Compound; Space group; Method; Remark; Energy of mixing ΔE_mix (reference states: CoNiAs2 and CoNiP2, both in space group Pmma) [meV per atom]
CoNiAsP; No. 25; LAK; doubtful: it includes the strain energy of another functional's geometry; 15.73
Co2Ni2AsP3; No. 25; GGA-PBEsol; doubtful: the cell and its end members may not have kept one structure; 10.66